Calculated properties

According to HSE06, the Cr_B defect in zinc-blende boron monophosphide (remark: unreliable, as a larger cell changes the relaxation energy greatly; this method missed its lab check on levels) has a lattice reorganization energy λ (e⁻ capture, initial q = +1) of 0.28 eV.

At the HISS level, Ti_Ga–Va_O in monoclinic gallium sesquioxide (on the Ga site with 6 O neighbours at a mean 2.00 Å and the O site with 4 Ga neighbours at a mean 2.01 Å, net spin 1 μB at charge +2 and 0 μB at charge +1, in a metastable form at charge +1) (remark: one charge is never the lowest (negative U); it has rearranged away from the named sites; the pair isn't bound at some charges; from an extrapolated curve; such values missed their lab check) shows a Franck–Condon relaxation energy in charge state +1 after a vertical transition from charge state +2 of 3.38 eV.